DFT results

Within HSE06, NiCu4Sn in F-43m is found to have a volume of 13 Å³ per atom.
Ta₂VC₂ in R3̄m was studied in r2SCAN+D3(BJ), where its volume equals 12 Å³ per atom.